a shorted capacitor of wurtzite AlN (0001) between W(110) electrodes, 8 cation planes thick, bcc W strained to fit the film, abrupt single-domain model, polarized from bottom to top, with one N vacancy in the layer of cation plane 7 from the bottom, one per 42 Å², neutral cell | LDA on r2SCAN+rVV10 geometries (remark: not checked against measurements) | uncorrected vacancy formation energy referenced to N2 at 0 K 5.09 eV
short-circuited Ru(0001)/ZrO2(111)/Ru(0001) capacitor with a polar Pca2_1 film, 6 cation planes thick, hcp Ru strained to fit the film, abrupt single-domain model, polarization counted from cubic fluorite, polarized from bottom to top, with one O vacancy just above cation plane 4 from the bottom (by its place in the cubic fluorite), on a site that is threefold in the bulk, one per 46 Å², neutral cell | RPBE on r2SCAN+rVV10 geometries (remark: not checked against measurements; an energy is sensitive to spin) | uncorrected vacancy formation energy referenced to O2 at 0 K 5.42 eV
a shorted capacitor of wurtzite Al0.67Sc0.33N (0001) between Ti-ended TiN(111) electrodes, 8 cation planes thick, ordered alloy with zigzag chains of the rarer cation, rock-salt TiN strained to fit the film, abrupt single-domain model, polarized from bottom to top, with one N vacancy in the layer of cation plane 6 from the bottom, one per 55 Å², neutral cell | LDA on r2SCAN+rVV10 geometries (remark: not checked against measurements; the electrode is strained by up to 5.6%) | uncorrected vacancy formation energy referenced to N2 at 0 K 4.58 eV
wurtzite Al0.67Sc0.33N(0001) thin-film capacitor with its top and bottom Pt(111) electrodes shorted together, 8 cation planes thick, ordered alloy with zigzag chains of the rarer cation, fcc Pt strained to fit the film, abrupt single-domain model, polarized from bottom to top, with one N vacancy in the layer of cation plane 4 from the bottom, one per 55 Å², neutral cell | RPBE on r2SCAN+rVV10 geometries (remark: not checked against measurements) | uncorrected vacancy formation energy referenced to N2 at 0 K 3.11 eV